First-principles data

Calculations on the reaction [CHO2]* + MoCl5 → Cl* + [CHO2]MoCl4 at a full inhibitor layer of HCOOH (bound by HCOOH + OH* → CHO2* + H2O; 4.1 per nm²) on amorphous SiO2 with 4.1×10¹⁴ OH/cm² (1.45 nm² of surface per supercell) with r²SCAN+rVV10 (remark: an unconfirmed saddle; one patch of a glass that a learned potential made; the slab has a lower form) yield a Mo–O distance between the reacting atoms in the transition state of 2.71 Å, a Cl–Si distance between the reacting atoms in the transition state of 2.24 Å, a Mo–Cl distance between the reacting atoms in the transition state of 3.00 Å and an O–Si distance between the reacting atoms in the transition state of 1.82 Å.
With r²SCAN+rVV10, we obtain for the reaction MoCl5 → MoCl4* + Cl* at a full inhibitor layer of 3-hexyne (bound by hexyne + H* → C6H11*; 2.7 per nm²), less one molecule per cell, on a-MoO3 surface (4.1 OH nm⁻²) representing the native oxide of molybdenum (1.46 nm² of surface per supercell) (remark: one patch of a glass that a learned potential made) a shorter forming-or-breaking Mo-O distance at the TS of 1.75 Å, a longer reacting Mo-O distance at the transition state of 2.12 Å, a shorter forming-or-breaking Cl-Mo distance at the TS of 2.39 Å and a longer reacting Cl-Mo distance at the transition state of 3.15 Å.
Calculations on the reaction [CH3O3S]* + MoCl5 → Cl* + [CH3O3S]MoCl4* at a full inhibitor layer of methanesulfonic acid (bound by MeSO3H → CH3SO3* + ½ H2; 6.1 per nm²), less one molecule per cell, on bare W(110) (1.48 nm² cell) with r²SCAN+rVV10 (remark: the reference layer relaxed to a lower form) yield a Mo–O distance between the reacting atoms in the transition state of 2.91 Å, a Mo–Cl distance between the reacting atoms in the transition state of 4.37 Å and a Cl–W distance between the reacting atoms in the transition state of 2.44 Å.
With r²SCAN+rVV10, we obtain for the reaction [C2H3O2]* + MoCl5 → Cl* + [C2H3O2]MoCl4* at a full inhibitor layer of acetic acid (bound by AcOH + OH* → C2H3O2* + H2O; 5.6 per nm²) on native copper oxide modeled as Cu2O(100) with 5.6 bridging OH nm⁻² (1.43 nm² of surface per supercell) (remark: its electronic state is in doubt) a Mo–O distance between the reacting atoms in the transition state of 2.14 Å, a Cl–Cu distance between the reacting atoms in the transition state of 2.18 Å, a Mo–Cl distance between the reacting atoms in the transition state of 3.26 Å and an O–Cu distance between the reacting atoms in the transition state of 2.87 Å.
With r²SCAN+rVV10, we obtain for the reaction [CHO2]* + Mo(CO)6 → [CHO2]Mo(CO)5* + CO at a full inhibitor layer of HCOOH (bound by HCOOH + NH2* → CHO2* + NH3; 4.3 per nm²) on NH2/NH-terminated amorphous Si3N4 (4.3 NH2/nm², 4.3 NH/nm²) (1.16 nm² of surface per supercell) (remark: an unconfirmed saddle; one patch of a glass that a learned potential made; the slab has a lower form) a Mo–O distance between the reacting atoms in the transition state of 2.72 Å and a Mo–C distance between the reacting atoms in the transition state of 2.81 Å.
Calculations on the reaction [C2H3O2]* + MoCl5 → Cl* + [C2H3O2]MoCl4* at a full inhibitor layer of acetic acid (bound by AcOH + OH* → C2H3O2* + H2O; 5.4 per nm²) on amorphous Al2O3 with 7.2 OH per nm² (1.11 nm² cell) with r²SCAN+rVV10 (remark: an unconfirmed saddle; one patch of a glass that a learned potential made; other bonds change too; the reference layer relaxed to a lower form; the slab has a lower form) yield a Mo–O distance between the reacting atoms in the transition state of 2.25 Å, a Cl–Al distance between the reacting atoms in the transition state of 2.37 Å, a Mo–Cl distance between the reacting atoms in the transition state of 3.36 Å and an O–Al distance between the reacting atoms in the transition state of 2.41 Å.
With r²SCAN+rVV10, we obtain for the reaction [C5H7O2]* + MoOF4 → F* + [C5H7O2]MoOF3* at a full inhibitor layer of acetylacetone (enol) (bound by Hacac → C5H7O2* + ½ H2; 3.4 per nm²) on clean TiN(100) (1.78 nm² of surface per supercell) a Mo–O distance between the reacting atoms in the transition state of 2.14 Å, a F–Ti distance between the reacting atoms in the transition state of 1.84 Å and a Mo–F distance between the reacting atoms in the transition state of 2.85 Å.
With r²SCAN+rVV10, we obtain for the reaction MoO2Cl2 → MoOCl2* + O* at a full inhibitor layer of butylamine (bound by BuNH2 → C4H10N* + ½ H2; 5.9 per nm²), less one molecule per cell, on clean molybdenum (110) surface (1.54 nm² of surface per supercell) a shorter forming-or-breaking Mo-O distance at the TS of 2.10 Å and a longer reacting Mo-O distance at the transition state of 2.70 Å.
With r²SCAN+rVV10, we obtain for the reaction MoO2Cl2 → MoO2Cl* + Cl* at a full inhibitor layer of butylphosphonic acid (bound by BuPO3H2 + OH* → PC4H10O3* + H2O; 3.3 per nm²) on amorphous HfO2 with 6.7×10¹⁴ OH/cm² (1.19 nm² of surface per supercell) (remark: an unconfirmed saddle; one patch of a glass that a learned potential made) a Mo–O distance between the reacting atoms in the transition state of 2.34 Å, a Cl–Hf distance between the reacting atoms in the transition state of 3.25 Å and a Mo–Cl distance between the reacting atoms in the transition state of 2.60 Å.
Calculations on the reaction MoO2Cl2 → MoOCl2* + O* at a full inhibitor layer of bis(dimethylamino)dimethylsilane (bound by SiMe2(NMe2)2 → SiC6H17N2* + ½ H2; 1.9 per nm²) on bare Ru(0001) (1.57 nm² cell) with r²SCAN+rVV10 (remark: the inhibitors move aside, over an unknown barrier) yield a Mo–O distance between the reacting atoms in the transition state of 2.82 Å, a Mo–Ru distance between the reacting atoms in the transition state of 3.57 Å and an O–Ru distance between the reacting atoms in the transition state of 2.08 Å.
Calculations on the reaction [C2H5O]* + MoO2Cl2 → Cl* + [C2H5O]MoO2Cl at a full inhibitor layer of ethanol (bound by EtOH → C2H5O* + ½ H2; 4.7 per nm²) on clean copper (111) surface (1.48 nm² of surface per supercell) with r²SCAN+rVV10 yield a Mo–O distance between the reacting atoms in the transition state of 2.01 Å, a Mo–Cl distance between the reacting atoms in the transition state of 3.75 Å and a Cl–Cu distance between the reacting atoms in the transition state of 2.26 Å.
With r²SCAN+rVV10, we obtain for the reaction MoO2Cl2 → MoO2Cl* + Cl* at a full inhibitor layer of butanethiol (bound by BuSH + OH* → C4H9S* + H2O; 5.2 per nm²) on amorphous InGaZnO4 with 6.9 OH per nm² (1.16 nm² cell) (remark: an unconfirmed saddle; one patch of a glass that a learned potential made; the slab has a lower form) a Mo–O distance between the reacting atoms in the transition state of 2.05 Å, a Cl–Zn distance between the reacting atoms in the transition state of 2.65 Å, a Mo–Cl distance between the reacting atoms in the transition state of 2.50 Å and an O–Zn distance between the reacting atoms in the transition state of 1.91 Å.